Substitutional Lu on the Hf site paired with substitutional In on the Hf site (Lu_Hf–In_Hf) in monoclinic HfO2 [P21/c] (μ_tot(q = -1) = 1 μB, μ_tot(q = -2) = 0 μB, q = -1 in a metastable atomic configuration) was studied in HISS (remark: one charge is never the lowest (negative U); the pair isn't bound at some charges; the host also self-traps holes; such values missed their lab check), where its vertical photoionization energy for hole emission from charge state -1 equals 2.69 eV.

Within rev-vdW-DF2, RhF6* → RhF5* + F* on Al-precovered Al/Rh-terminated RhAl(110) (15.8 Al/nm²) (1.01 nm² of surface per periodic cell) (remark: this method missed its lab check on clean surfaces' barriers; the surface itself rearranges; only an estimate, as no saddle converged; a reactant or product has no intact minimum) is found to have a TS energy vs. gas-phase reactant of -9.36 eV.

Within r²SCAN with HSE06 band edges, substitutional B on the In site (B_In) in InAlP2 [P-4m2] (best-case growth conditions for incorporation, μ_B = -0.26 eV and μ_In = -0.05 eV with the elemental standard states as zero) (remark: not checked against measurements) is found to have a formation energy E_f of the defect with charge +2 for a Fermi level at the top of the valence band of 2.21 eV, a formation energy E_f of the defect with charge 0 for a Fermi level at the top of the valence band of 1.73 eV and an energy of defect formation with the Fermi level at the gap centre of 1.73 eV.

the reaction of SiF3-SiF3 with H2O in water breaking the Si-Si bond (Si cluster model) (+3 explicit H2O, pure H2O, associative) was studied in ωB97M-V/SMD//B3LYP-D4 (remark: this method missed its lab check; the change with temperature is unreliable), where its largest free energy barrier at 80 °C measured from the reactants or any preceding minimum equals 49.9 kJ/mol, its log10(k_Eyring/s⁻¹) per bond at 80 °C in pure water equals 5.5, its largest free energy barrier at 160 °C measured from the reactants or any preceding minimum equals 50.6 kJ/mol and its log10(k_Eyring/s⁻¹) per bond at 160 °C in pure water equals 6.9.

the C interstitial near the SiO2/4H-SiC(1-100) interface (in a-SiO2, 1.0 Å from interface 1, nearest neighbours 1 C + 1 O (q = +2) and 1 O (q = -2)) was studied in HSE06 (remark: one site in one model; one charge is only metastable; includes a wider rearrangement of the stack; its rebonding leaves an atom further out short of a bond; this method missed its lab check; includes rebonding), where its Franck–Condon level for -2 → -1 above the valence band top of 4H-SiC equals 1.68 eV, its E_relax after vertical transition (-2 → -1) equals 1.78 eV and its configuration-coordinate difference ΔQ between the -1 and -2 charge states equals 4.8 amu^½ Å.

Within r²SCAN+rVV10, a parallel-plate capacitor of wurtzite-type Al0.67Sc0.33N(0001) with both W(110) plates grounded (8 cation planes thick, ordered alloy with zigzag chains of the rarer cation, bcc W strained to fit the film, abrupt single-domain model, with 1 N added for each outermost cation at its top interface, polarized away from the top interface, planes counted from the interface that the polarization points away from) (remark: not checked against measurements; an electrode reconstructed) is found to have a layer-resolved density of states at EF for cation layer 7 of 0.0089 per eV per cation and a layer-resolved density of states at EF for cation layer 8 of 0.038 per eV per cation.

Ta substituting for Co at the coincidence interface of Si-terminated CoSi2(111) with N-terminated WC-type TaN(0001) (one solute atom per 0.86 nm², matched at 7:12 surface cells, rotated by 10.9°, TaN strained by -2.2% and -2.2%) was studied in PBEsol (remark: the same calculation in r2SCAN missed its lab check; an idealized interface, with no sites tried inside the TaN; may depend strongly on the coverage; a lower structure may exist; the clean interface may be only metastable; the conductor would break within itself first; the fracture surfaces are metastable), where its solute-induced change in the work of separation per solute atom in the Rice-Wang model, solute on the CoSi2 side after fracture (negative = embrittling) equals 2.46 eV.

the reaction AlCpI2* → AlCpI* + I* on Al-terminated NiAl(100) was studied in r²SCAN+rVV10//rev-vdW-DF2 (remark: this method puts whole depositions too far uphill; an adsorbate's ring lies on the surface, and has nearly left its metal), where its surface reaction energy ΔE, each adsorbate in its own cell equals -0.51 eV.